Calculated properties

Calculations on V4TiC5 (R-3m) with HSE06 yield a heat of formation of -0.67 eV atom⁻¹.